gaseous isopropanol (iPrOH), O atom (bonded to H and C), free molecule / PBEsol ΔSCF on r²SCAN+rVV10 geometries / O 1s photoelectron peak position on a vacuum-referenced binding-energy scale calibrated with one experimental line 538.56 eV / O 1s CLS relative to O coordinated to 2 H in an isolated H$_2$O molecule -1.34 eV